| Compound | Symmetry | Case | Method | Result |
|---|---|---|---|---|
| Mo<sub>9</sub>WGe<sub>6</sub> | No. 5 | - | r²SCAN+rVV10+SOC | DOS within ~0.4 eV of E<sub>F</sub> 0.639 states/eV per atom |
| Mo<sub>14</sub>WNb | No. 123 | neutral Nb-on-Mo antisite (NbMo) (site 2 of 5), 32-atom simulation cell | r2SCAN meta-GGA | DOS within ~0.4 eV of E<sub>F</sub> 0.519 states/eV per atom |
| NiPt<sub>3</sub>Zr<sub>2</sub>Si<sub>4</sub> | No. 115 | Zn-for-Ni substitution (ZnNi), site fraction 1/4 | DFT (PBEsol) | DOS within ~0.4 eV of E<sub>F</sub> 0.376 states/eV per atom |
| NiLaO<sub>3</sub> | No. 167 | Hf-for-La substitution (HfLa), site fraction 1/8 | r2SCAN meta-GGA | DOS within ~0.4 eV of E<sub>F</sub> 0.119 states/eV per atom; spin polarization around the Fermi energy 96.04 %; net spin magnetisation per cell 9 Bohr magnetons; largest single-site spin moment (m<sub>max</sub>) 1.323 Bohr magnetons |